Li$_{3}$Ag$_{3}$PAs (P3m1), at 5 GPa by PBE → density of states within about 0.2 eV of the Fermi energy 0.051 states/eV per atom
TaPtNi$_{2}$Si$_{4}$ (Pm) by PBE (remark: doubtful: it includes the strain energy of another functional's geometry) → ΔH$_{f}$ -0.34 eV per atom
MgFe$_{2}$O$_{4}$ (I4$_{1}$/amd), (100) biaxial strain, ε$_{∥}$ = +2.4%, ε$_{⊥}$ = 0 by PBEsol → max. atomic spin moment m$_{s}$ 3.760 Bohr magnetons, average in-plane stress (tensile positive) 7.999 GPa [measured: MgFe2O4 (spinel, Fd-3m): ordered moment = 2.48 μB (for Fe, Fe3+ on octahedral B site, 14 mol% Mg on A sites, neutron diffraction)]
Hg$_{6}$Si$_{2}$O$_{7}$ (C2/m), uniaxially strained by +0.5% along [010] by PBE → m$_{h}$* (harmonic average over directions) 0.674 m_0